With DFT-r2SCAN, we obtain for α-manganese sulphate a net moment of 0.83 μB/atom.